When the (10-10) facet of V3W3Ge2 (vanadium tungsten germanide) (R32, rhombohedral) (3.9 Å thin film) is calculated with r²SCAN, the DOS near EF (about ±0.2 eV) is 0.911 states/eV per atom.
When Y5Zn2Bi intermetallic (I4/mcm, tetragonal) is calculated with HSE, the DOS near EF (about ±0.4 eV) is 0.617 states/eV per atom.
We ran GGA-PBEsol on Ti2PtNi2 intermetallic (P4/mbm, tetragonal) (remark: without LO-TO splitting) and found that its highest-frequency Γ mode without LO–TO splitting is 324 cm^-1.
When Ca6AgGa5 intermetallic (Cmmm, orthorhombic) is calculated with GGA-PBEsol (remark: without LO-TO splitting), the highest-frequency Γ mode without LO–TO splitting is 203 cm^-1.
When ordered W1.5Mo0.5Cr(1 0 1) surface (P4/mmm, tetragonal) (11.6 Å thin film) is calculated with GGA-PBEsol, the surface energy is 3.76 J m⁻².
We ran PET-MAD-S 1.6+D3(BJ) (machine-learned potential) on MgHgZn2Se4 (magnesium mercury zinc selenide) (I-4, tetragonal) and found that its ΔHf is -0.85 eV/atom.
We ran r2SCAN+SOC on substitutional hafnium on the zirconium site (14-fold site) in Zr5Ga4 intermetallic (P63/mcm, hexagonal) (1 out of 20) and found that its DOS near EF (about ±0.4 eV) is 0.844 states/eV per atom.
When a neutral germanium monovacancy in C40 niobium digermanide (27-atom cell, Ge-rich growth conditions) is calculated with r2SCAN+D3(BJ)-ATM, the formation energy is 1.74 eV.
We ran DFT-LDA on Cu4Cd2Si2Te5S3 (P1, triclinic) (remark: doubtful: it includes the strain energy of another functional's geometry) and found that its ΔHf is -0.24 eV/atom.
When the (0001) facet of Ca2RuZn6 intermetallic (P-3m1, trigonal) (5.8 Å thin film) is calculated with HISS, the theoretical energy band gap is 0.00 eV.
When the (1 1 0) facet of HfCrFeAl intermetallic (F-43m, cubic) (6.5 Å thin film) is calculated with r²SCAN (remark: doubtful: the cell isn't fully relaxed), the max. atomic spin moment ms is 3.605 Bohr magnetons.
We ran MACE-MPA-0 (machine-learned potential) on In substituting for Si in Fe3Al2Si (P-3m1) (1 in 9) and found that its substitutional energy is 2.77 eV.
When Ce substituting for Nb in LiNbO2 (P63/mmc) (1 in 8) is calculated with TASK (remark: doubtful: the moment doesn't fit the electron count, so bands are partly filled on this k-mesh), the theoretical maximum bandgap in the neighbourhood of the Fermi energy is 0.774 eV and the theoretical HOMO-LUMO gap is 0.000 eV.
We ran GGA-PBEsol on LaRhNiSnSb(1 0 0) surface (P4/nmm, tetragonal) (4.4 Å thin film) and found that its DOS near EF (about ±0.2 eV) is 0.615 states/eV per atom.
We ran GGA-PBEsol on a neutral Zn vacancy in LaAgZn2 (Fm-3m) (32-atom cell) and found that its DOS near EF (about ±0.4 eV) is 0.519 states/eV per atom.
When Sc4B7C (P6/mmm, hexagonal) (widely separated impurity pair) is calculated with MS-B86bl, the DOS near EF (about ±0.4 eV) is 0.272 states/eV per atom and the defect–defect interaction energy (negative if attractive) is -0.083 eV.
We ran HSE12 on TlHfSe2Cl(1 0 0) surface (P21/m, monoclinic) (8.2 Å thin film) and found that its theoretical energy band gap is 2.66 eV.
We ran r2SCAN+rVV10 on substitutional bismuth on the tin site in SnSb2Te4 (R-3m, rhombohedral) (1 out of 4) and found that its substitutional energy is 0.67 eV.
We ran HSE on KAlSeS (C2) and found that its S–neighbour distance averaged over the 2 closest atoms is 2.253 Å and its Se–neighbour distance averaged over the 2 closest atoms is 2.392 Å.
When Sr2CdTeO6 (C2/m, monoclinic) is calculated with mBEEF (remark: doubtful: it includes the strain energy of another functional's geometry), the ΔHf is -2.21 eV/atom.
When Na2CdSiSe4 (I-42m, tetragonal) is calculated with HSEsol, the electron effective mass m* is 0.20 m₀.
We ran SevenNet-0 (machine-learned potential) on substitutional tin on the aluminum site (7-fold site) in Mg3Ag2Al7 intermetallic (R-3m, rhombohedral) (1 out of 28) and found that its substitutional energy is 0.43 eV.
When TiRuCoAl (F-43m) is calculated with GGA-PBEsol, the ΔHf is -0.73 eV/atom.
When HfZrTiS3Se3 (Cm, monoclinic) is calculated with PET-MAD-S 1.6 (machine-learned potential) (remark: doubtful: it includes the strain energy of another functional's geometry), the ΔE_mix vs. Cm HfZr2S3Se3 and Cm HfTi2S3Se3 is 9.507 meV atom⁻¹.
When Ca2AgGaN (calcium silver gallium nitride) (P21/m, monoclinic) is calculated with HSE12s, the theoretical energy band gap is 0.00 eV.
When the neutral zirconium self-interstitial in Hf2Zr2Co2In5 intermetallic (P2/m, monoclinic) (33-atom simulation cell, with respect to the elemental phases) is calculated with r²SCAN (remark: doubtful: a label or description may not fit the structure that was computed), the formation energy is 2.81 eV.
We ran RS-DDH on substitutional nitrogen on the oxygen site in BaB2GeO6 (R-3, rhombohedral) (1 out of 24) and found that its theoretical maximum bandgap in the neighbourhood of the Fermi energy is 4.891 eV, its theoretical HOMO-LUMO gap is 4.891 eV, its total spin magnetic moment of the cell is 1 Bohr magnetons and its max. atomic spin moment ms is 0.513 Bohr magnetons.
When Ba2ZnSeO6 (Fm-3m, cubic) is calculated with RPA@r2SCAN, the ΔHf is -2.00 eV/atom.
When substitutional manganese on the iron site in SrRuFeO6 (strontium ruthenium iron oxide) (P312, trigonal) (1 out of 6) is calculated with HSEsol, the theoretical maximum bandgap in the neighbourhood of the Fermi energy is 1.146 eV, the theoretical HOMO-LUMO gap is 0.256 eV, the total spin magnetic moment of the cell is 35 Bohr magnetons and the max. atomic spin moment ms is 2.743 Bohr magnetons.
When a neutral tungsten monovacancy (site 1 of 3) in ordered Ta0.5Nb0.5W3 (P4/mmm, tetragonal) (32-atom simulation cell, with respect to the elemental phases) is calculated with r2SCAN+SOC, the formation energy is 5.55 eV.
When the (1 1 0) facet of CuBi3O6 (copper bismuth oxide) (P2/m, monoclinic) (9.5 Å thin film) is calculated with r²SCAN, the surface energy is 0.47 J m⁻².
We ran RS-DDH on β-cristobalite SiO2 (I-42d) and found that its optical transition energy (median) is 18.43 eV.